DFT results

HSE06 on r2SCAN geometries predicts that the recoil ejection of HfF from the surface of amorphous HfO₂ with 6.7 OH per nm², then with OH replaced by F at 6.7 per nm² (HfF kicked collectively along the outward normal, 2 Hf–O + 3 Hf–F bonds to the surface, Hf depth 1.90 Å below the top atom, cell area 1.19 nm², 0 K) (remark: not checked against measurements; a learned potential made the glass) has a neutral HfF removal energy at frozen geometry of 20.33 eV. DFT-r2SCAN gives the recoil ejection of SiBr3 from the surface of Br-modified Si(100) (13.5 Br atoms/nm² added to the clean p(2×2) buckled-dimer surface) (recoil group: whole SiBr₃, direction: outward normal, surface attachment: 1 Si-Si bond, depth of group's Si below highest atom: 2.04 Å, cell: 1.18 nm², temperature: 0 K) (remark: this method missed its lab check on differences between elements' cohesive energies) a neutral SiBr₃ removal energy at frozen geometry of 2.46 eV.